Computed values

crystal  case  method  zero-point energy [eV]
gaseous SnH3(NEt2)⁺  doublet, cation of: (diethylamido)trihydridotin  ωB97X-D3(BJ)  4.351